Computed values

compound & space group & system & functional & remark & result \\
\hline
tetragonal La$_{2}$NiCuSb$_{4}$ & P-4m2, #115 & - & PBEsol & - & D(E) averaged from about 0.2 eV below to about 0.2 eV above E$_{F}$ 0.426 states/eV per atom \\
SnSi2CGe2 & I-4m2 & -0.8% biaxial strain in the (001) plane & r²SCAN & doubtful & D(E) averaged from about 0.2 eV below to about 0.2 eV above E$_{F}$ 0.225 states/eV per atom; strain energy 1.228 meV atom⁻¹ \\
cubic NiSi & F-43m, #216 & - & LDA & - & D(E) averaged from about 0.2 eV below to about 0.2 eV above E$_{F}$ 0.469 states/eV per atom; average band velocity magnitude at E$_{F}$ 8.595 10⁵ m/s \\
orthorhombic MoGeSi & Cmcm, #63 & +2% (010) biaxial strain & LDA & doubtful & D(E) averaged from about 0.2 eV below to about 0.2 eV above E$_{F}$ 0.143 states/eV per atom \\
monoclinic Al$_{2}$B$_{2}$N$_{3}$As & Cm, #8 & - & PBEsol & - & D(E) averaged from about 0.2 eV below to about 0.2 eV above E$_{F}$ 0.142 states/eV per atom \\
rock salt TaC & - & - & LDA & - & D(E) averaged from about 0.2 eV below to about 0.2 eV above E$_{F}$ 0.310 states/eV per atom; average band velocity magnitude at E$_{F}$ 9.668 10⁵ m/s \\
tetragonal ScGaAl$_{2}$Sb$_{4}$ & P4/mmm, #123 & - & PBEsol & - & D(E) averaged from about 0.2 eV below to about 0.2 eV above E$_{F}$ 0.507 states/eV per atom \\
hexagonal NiAg & P-6m2, #187 & - & PBEsol & doubtful & D(E) averaged from about 0.2 eV below to about 0.2 eV above E$_{F}$ 1.084 states/eV per atom; degree of spin polarisation around E$_{F}$ -49.61 %; maximum site-projected spin moment 0.278 μ_B \\
TaMo3N4 & C2/m & - & PBE & - & D(E) averaged from about 0.2 eV below to about 0.2 eV above E$_{F}$ 0.465 states/eV per atom \\
monoclinic Fe$_{3}$Rh$_{3}$AsP$_{2}$ & Pm, #6 & uniaxial strain ∥ [010]: +0.75% & PBE & - & D(E) averaged from about 0.2 eV below to about 0.2 eV above E$_{F}$ 0.701 states/eV per atom; degree of spin polarisation around E$_{F}$ -76.29 %; maximum site-projected spin moment 2.425 μ_B; strain energy 0.290 meV atom⁻¹; uniaxial stress (tension positive) 0.772 GPa \\
trigonal SnTiTe$_{4}$ & P-3m1, #164 & pressurized to 1.5 GPa & rev-vdW-DF2 & - & D(E) averaged from about 0.2 eV below to about 0.2 eV above E$_{F}$ 0.551 states/eV per atom \\
trigonal Ge$_{2}$InGaTe$_{5}$ & P3m1, #156 & +2% (0001) biaxial strain & rev-vdW-DF2 & doubtful: the k-mesh, or the interpolation on it, may be too coarse & D(E) averaged from about 0.2 eV below to about 0.2 eV above E$_{F}$ 0.371 states/eV per atom \\
monoclinic AuIn & Cm, #8 & - & r²SCAN & - & D(E) averaged from about 0.2 eV below to about 0.2 eV above E$_{F}$ 0.372 states/eV per atom \\
tetragonal ordered Hf$_{0.8}$Zr$_{0.2}$C & I4/mmm, #139 & - & r²SCAN & - & D(E) averaged from about 0.2 eV below to about 0.2 eV above E$_{F}$ 0.114 states/eV per atom \\
orthorhombic TiTaAl$_{2}$ & Cmmm, #65 & - & PBE & - & D(E) averaged from about 0.2 eV below to about 0.2 eV above E$_{F}$ 0.608 states/eV per atom; average band velocity magnitude at E$_{F}$ 4.456 10⁵ m/s \\
hexagonal Sn$_{2}$CGe & P6$_{3}$mc, #186 & - & optB86b-vdW & - & D(E) averaged from about 0.2 eV below to about 0.2 eV above E$_{F}$ 0.219 states/eV per atom \\
NbSe2 & - & sheet, +1.5% uniaxial strain in its plane, at right angles to a shortest lattice vector & PW91 & - & D(E) averaged from about 0.2 eV below to about 0.2 eV above E$_{F}$ 0.924 states/eV per atom \\
TaW3 & Cmmm & - & PBEsol & - & D(E) averaged from about 0.2 eV below to about 0.2 eV above E$_{F}$ 0.378 states/eV per atom; average band velocity magnitude at E$_{F}$ 7.481 10⁵ m/s; shear modulus (VRH average) 131.8 GPa; Hill Young's modulus E$_{H}$ 344.0 GPa; Drude plasma energy ħω_p averaged over directions 6.697 eV; direction-averaged ρλ 10.08 10⁻¹⁶ Ω m² \\
hexagonal TaNb$_{2}$CN$_{2}$ & P-6m2, #187 & - & SCAN & - & D(E) averaged from about 0.2 eV below to about 0.2 eV above E$_{F}$ 0.388 states/eV per atom \\
orthorhombic ordered Hf$_{0.5}$Ti$_{1.5}$CN & Pmm2, #25 & - & RPBE & - & D(E) averaged from about 0.2 eV below to about 0.2 eV above E$_{F}$ 0.271 states/eV per atom \\
orthorhombic PtCuSn$_{2}$ & Pnnm, #58 & +3% (001) biaxial strain & WC & - & D(E) averaged from about 0.2 eV below to about 0.2 eV above E$_{F}$ 0.391 states/eV per atom \\
cubic PbSrRu$_{2}$O$_{6}$ & Fm-3m, #225 & - & vdW-DF-cx & - & D(E) averaged from about 0.2 eV below to about 0.2 eV above E$_{F}$ 0.530 states/eV per atom; degree of spin polarisation around E$_{F}$ 13.05 %; maximum site-projected spin moment 1.086 μ_B \\
rhombohedral TaWMoN$_{3}$ & R3, #146 & - & PBE & - & D(E) averaged from about 0.2 eV below to about 0.2 eV above E$_{F}$ 0.483 states/eV per atom \\
TiTa2Si6 & C222 & -1% uniaxial strain along [010] & PBEsol & - & D(E) averaged from about 0.2 eV below to about 0.2 eV above E$_{F}$ 0.233 states/eV per atom; strain energy 1.639 meV atom⁻¹; uniaxial stress (tension positive) -3.675 GPa \\